When Al on Hf's site next to Nb on Hf's site in monoclinic HfO2 in P21/c (charge -1, spin 1/2, about C1 symmetry, nucleus: O with 1 Nb at 2.03 Å and 2 Hf at 2.08 to 2.10 Å, 2.03 Å from the atom with the most spin) is calculated with DFT-HSE06, the smallest-magnitude principal value of the ¹⁷O hyperfine tensor is -6.43 MHz, the principal component of A(¹⁷O) with the second-largest magnitude is 6.65 MHz, the principal component of A(¹⁷O) with the largest absolute value is 7.33 MHz and the core-polarization contribution to the ¹⁷O isotropic hyperfine coupling constant is 1.62 MHz.
When a substitutional Tc impurity at the Ti site in rutile (TiO₂) (charge -1, spin 1, about D2h symmetry, nucleus: O with 3 Ti at 1.92 to 2.02 Å, 3.5 Å from the atom with the most spin, mean of 4 alike) is calculated with DFT-HSE06, the smallest-magnitude principal value of the ¹⁷O hyperfine tensor is 0.13 MHz, the principal component of A(¹⁷O) with the second-largest magnitude is 0.57 MHz, the principal component of A(¹⁷O) with the largest absolute value is 0.61 MHz and the core-polarization contribution to the ¹⁷O isotropic hyperfine coupling constant is -0.06 MHz.
We ran DFT-HSE06 on N on O's site next to interstitial Na in alpha-quartz SiO2 in P3221 (charge +1, spin 1/2, about C1 symmetry, nucleus: O with 2 Si at 1.61 Å, 2.67 Å from the atom with the most spin) and found that its smallest-magnitude principal value of the ¹⁷O hyperfine tensor is -6.82 MHz, its principal component of A(¹⁷O) with the second-largest magnitude is -7.03 MHz, its principal component of A(¹⁷O) with the largest absolute value is -20.4 MHz and its core-polarization contribution to the ¹⁷O isotropic hyperfine coupling constant is 3.27 MHz.
We ran DFT-HSE06 on a complex of a substitutional La impurity at the Hf site and a substitutional Mg impurity at the Hf site in ordered Hf₀.₅Zr₀.₅O₂ in #7 (polar orthorhombic phase, Hf and Zr in alternate (001) planes, charge 0, spin 1/2, about C1 symmetry, nucleus: O with 2 Zr at 2.03 to 2.04 Å and 1 La at 2.36 Å, 2.61 Å from the atom with the most spin) (remark: a lower, rearranged state exists) and found that its smallest-magnitude principal value of the ¹⁷O hyperfine tensor is -0.69 MHz, its principal component of A(¹⁷O) with the second-largest magnitude is -0.97 MHz, its principal component of A(¹⁷O) with the largest absolute value is -16.5 MHz and its core-polarization contribution to the ¹⁷O isotropic hyperfine coupling constant is 4.25 MHz.